Calculated properties

When an In atom (bonded to 5 O; to 6 O without the defect; 2.75 Å from the defect) at an O vacancy holding two H (charge 0; as two H on metals; the missing O was bonded to 2 In and 2 Zn; nearest metals In at 2.1 Å, Zn at 2.2 Å, Zn at 2.4 Å, In at 2.8 Å and Zn at 3.0 Å) in a-InZnO (In:Zn = 1:2) is calculated with r2SCAN (remark: not checked against measurements; a learned potential made the glass; includes a lasting rearrangement of the glass; with the core hole its sign may differ), the initial-state ΔBE(In 1s) vs. the In mean in the defect-free film is 0.13 eV and the initial-state contribution to the In 1s binding energy shift, referenced to the same atom with no defect present is 0.45 eV.